DFT results

| Formula | System | Method | Remark | Result |
|---|---|---|---|---|
| amorphous In-Ga-Zn-O (In:Ga:Zn = 1:4:1) | in the absence of defects | LAK on r2SCAN geometries | such values missed their lab check, which had only other elements; a learned potential made the glass | ¹¹⁵In C_Q magnitude averaged over sites and over 8 quenched models 197 MHz; minimum over 8 quenched structures of the average absolute quadrupolar coupling C_Q for ¹¹⁵In 166 MHz; highest per-sample mean magnitude of the ¹¹⁵In nuclear quadrupole coupling constant C_Q across 8 quenched samples 224 MHz; 1σ scatter of the mean quadrupole coupling constant magnitude C_Q of ¹¹⁵In over 8 quenched samples 21 MHz |
| amorphous In-Ga-Zn-O (In:Ga:Zn = 2:1:1) | 36 In atoms, quenched sample no. 8, free of defects | r2SCAN with semicore states | such values missed their lab check, which had only other elements; a learned potential made the glass | average magnitude of the ¹¹⁵In quadrupole coupling constant C_Q over all In atoms 198 MHz; ¹¹⁵In QCC C_Q (mean magnitude over the 8 atoms with an oxygen coordination number of 5) 204 MHz; ¹¹⁵In QCC C_Q (mean magnitude over the 25 atoms with an oxygen coordination number of 6) 194 MHz |